Simulation summary

* Cr4GeC2As in P-6m2, no. 187, (11-20) facet, thickness t = 4.4 Å: PBEsol+DMFT calculated band gap 0.00 eV
* CdZn3S3Se in Pma2, no. 28, neutral vacant Zn site (Va_{Zn}) (next to 2 S and 2 Se), vs. pure elements, 32 atoms/cell: r2SCAN+rVV10 formation energy 4.07 eV
* NbGeAs in P4/nmm, no. 129, (100) facet, thickness t = 7.1 Å: r2SCAN+D3(BJ) N(E) within ~0.2 eV of EF 0.580 states/eV per atom
* UNiSb2 in P4/nmm, no. 129, (101) facet, thickness t = 7.7 Å: PBEsol+SOC net spin moment 0.39 μ_B/atom
* 2H-BaNiO3 in P63/mmc, Ca substituting for Ba, 1 in 6: HSE substitution energy 0.83 eV
* CuAlSe2 in C2, no. 5: HISS+SOC calculated band gap 2.25 eV [experimental value: CuAlSe2 (phase not stated): band gap 2.72 eV (78 K, direct, A transition, absorption)]
* CsRbNa2Se2 in P4mm, neutral Rb vacancy, 24-atom cell: mTASK net magnetic moment of the simulation cell (spin only) 0.996 μ_B, largest local magnetic moment (spin contribution) 0.149 μ_B
* TaTe4I in P-1, no. 2: r2SCAN+D3(BJ) volume per atom 32.6 Å3/atom